The (010) face of GaInS3 (#8) (7.7 Å thick) was studied in PBE+D3 (remark: doubtful: it includes the strain energy of another functional's geometry), where its E_surf equals 0.42 J m⁻². The (010) face of TlAgSe (#62) (4.6 Å thick) was studied in DFT-LDA (remark: doubtful: it includes the strain energy of another functional's geometry), where its E_surf equals 0.38 J m⁻². The (001) face of Cu6Ag (#12) (5.7 Å thick) was studied in EAM (force field), where its E_surf equals 1.65 J m⁻². The (11-20) face of Ge3C (#186) (3.7 Å thick) was studied in DFT (PBE), where its E_surf equals 0.32 J m⁻². The (11-20) surface of NaCuCl2 (P3m1) (8.1 Å film) was studied in PBE+D2 (remark: doubtful: it includes the strain energy of another functional's geometry), where its E_surf equals 0.08 J m⁻². The (100) face of Au2SrAs2 (#129) (9.0 Å thick) was studied in DFT (PBEsol), where its E_surf equals 0.66 J m⁻². The (110) face of B1 CdTe (10.7 Å thick) was studied in MACE-MPA-0 (machine-learned potential), where its E_surf equals 0.29 J m⁻². The (001) face of rock-salt ZrN (#225) (4.6 Å thick) was studied in DFT (PBEsol), where its E_surf equals 1.66 J m⁻². The (100) face of In5P3Sb2 (#119) (4.3 Å thick) was studied in DFT (PBEsol), where its E_surf equals 0.46 J m⁻². Within DFT (PBE), the (010) surface of InGa5As6 (Cm) (18.6 Å film) is found to have an E_surf of 0.55 J m⁻². The (110) surface of rock-salt PbSe (Fm-3m) (19.2 Å film) was studied in r2SCAN meta-GGA (remark: doubtful: it includes the strain energy of another functional's geometry), where its E_surf equals 0.42 J m⁻². The (001) face of GeSiO4 (#4) (21.1 Å thick) was studied in SevenNet-0 (machine-learned potential), where its E_surf equals 1.44 J m⁻². Within DFT (PBE), the (101) face of Bi2O2Se (#139) (7.4 Å thick) (remark: doubtful: it includes the strain energy of another functional's geometry) is found to have an E_surf of 0.53 J m⁻². The (11-20) surface of Sn2Si3C4Ge (P3m1) (3.4 Å film) was studied in DFT (PBE), where its E_surf equals 0.83 J m⁻². The (110) face of AlRu2Nb (#225) (6.5 Å thick) was studied in r2SCAN meta-GGA, where its E_surf equals 2.79 J m⁻². Within DFT (PBE), the (001) face of α-HgNa (5.4 Å thick) is found to have an E_surf of 0.24 J m⁻².